hexagonal ordered GaSe$_{0.5}$S$_{0.5}$ [P6$_3$mc, hexagonal], 2D sheet, number of layers: 2 by HSE06@PBE => calculated band gap 2.5 eV
rhombohedral Hg$_2$IP [R3m, rhombohedral] by PBE+D3(BJ) => formation energy per atom -0.1 eV per atom
rhombohedral CNZr$_3$ [R3c, rhombohedral], neutral carbon-on-nitrogen antisite defect, 30-atom simulation cell by PBE => density of states within about 0.4 eV of the Fermi energy 0.624 states/eV per atom
Bi$_2$LaLi$_3$, (10$\bar{1}$0)-oriented slab, thickness ≈ 12 Å by PBEsol => unit-cell parameter a 4.698 angstrom, b-axis length 7.469 angstrom, mean NN distance 2.856 angstrom, vertical distance between the top and bottom atoms 11.02 angstrom
Ti2C [R-3m], (11-20) surface, 6.1 Å film by PBEsol => electron work function 3.2 eV
alpha-hafnium nitride bromide, neutral hafnium vacancy, 24 atoms per supercell, pure elements as reference by optB88-vdW (remark: doubtful: it includes the strain energy of another functional's geometry) => formation energy E$_f$ 12.0 eV
beta-CdH$_2$O$_2$, 2D sheet, 1 monolayer by PBEsol+D3(BJ) => VBM depth below vacuum 4.4 eV
YB6 [Pm-3m], neutral B vacancy, 28-atom cell by PBEsol => average outward breathing displacement of the defect's nearest neighbours -0.082 angstrom, maximum change in position of a host atom 0.108 angstrom
tetragonal Ru$_2$TaTi [P4/mmm, tetragonal] by PBEsol => mean atomic volume 15 A^3/atom
MnNi3F8 [P2/m] by PBEsol => maximum local spin moment 4.400 μB
orthorhombic N$_3$VW$_2$ [Amm2, orthorhombic], tin atom occupying a tungsten lattice site (site 1 of 2), 10% Sn substitution by r2SCAN => density of states within about 0.4 eV of the Fermi energy 0.461 states/eV per atom
monoclinic AlAs$_2$B$_3$P$_2$(010) [Cm, monoclinic], 5.1 Å slab by PBEsol => electron work function 5.3 eV
MoGaAs [I4mm], (100) surface, 4.9 Å film by r2SCAN (remark: doubtful: it includes the strain energy of another functional's geometry) => surface formation energy 1.6 J/m^2
trigonal AgAlSb$_2$Te$_5$ [P3m1, trigonal], germanium atom occupying an aluminum lattice site, 1 out of 4 by r²SCAN+rVV10 => density of states within about 0.4 eV of the Fermi energy 0.218 states/eV per atom
orthorhombic Al$_2$GaInSeTe$_3$(010) [Immm, orthorhombic], 5.8 Å slab by r2SCAN => density of states within about 0.2 eV of the Fermi energy 0.367 states/eV per atom
SnGe2Si2 [R3m] by SevenNet-0 (machine-learned potential) => formation energy per atom 0.1 eV per atom